First-principles data

crystal & symmetry & method & remark & result \\
\hline
CaRbCsH$_{4}$ & Cmcm & r2SCAN meta-GGA & - & orientationally averaged effective hole mass (harmonic average) 1.329 m₀; excess enthalpy over a mechanical mixture of I4/mmm Cs$_{2}$CaH$_{4}$ and I4/mmm Rb$_{2}$CaH$_{4}$ 3.678 meV/atom \\
V$_{2}$Al$_{2}$O$_{7}$ & C2/c & r2SCAN meta-GGA & - & orientationally averaged effective hole mass (harmonic average) 2.503 m₀; largest atomic spin magnetic moment 0.830 μB \\
LiFeTi2O6 & R3 & r2SCAN meta-GGA & not the ground state & orientationally averaged effective hole mass (harmonic average) 2.035 m₀; isotropic shear modulus μ (Hill approximation) 79.65 GPa; Hill-averaged Young's modulus 205.4 GPa; elastic stiffness c11 307.0 GPa; elastic stiffness c12 132.3 GPa; elastic stiffness c13 83.90 GPa \\
Ge$_{2}$SeTe & Pmc2$_{1}$ & rev-vdW-DF2 & - & orientationally averaged effective hole mass (harmonic average) 0.323 m₀ \\
BiSc$_{3}$S$_{6}$ & P2$_{1}$/m & r2SCAN meta-GGA & - & orientationally averaged effective hole mass (harmonic average) 0.759 m₀ \\
Sn$_{2}$Cd$_{4}$Se$_{3}$S$_{5}$ & Pm & r2SCAN meta-GGA & - & orientationally averaged effective hole mass (harmonic average) 0.647 m₀; excess enthalpy over a mechanical mixture of I$\bar{4}$2m Cd$_{2}$SnSe$_{4}$ and I$\bar{4}$2m Cd$_{2}$SnS$_{4}$ 1.893 meV/atom \\
trigonal RbNiInCl6 & P312 & r²SCAN+rVV10 & doubtful & orientationally averaged effective hole mass (harmonic average) 3.749 m₀ \\
Zn$_{2}$Hg$_{2}$MgTe$_{5}$ & R3m & r²SCAN+SOC & - & orientationally averaged effective hole mass (harmonic average) 0.092 m₀ \\